Simulation summary

Ca3Pd2As4 [C2/m, No. 12] by HSE12s+SOC → theoretical band-gap energy 0.00 eV
Ba2Zn2PAsO [Cm] by HSE06 → theoretical band-gap energy 1.59 eV